Simulation summary

TaMg₂N₃ (#36) was studied in PBEsol, where its energy relative to the C2/c phase equals 62.42 meV/atom.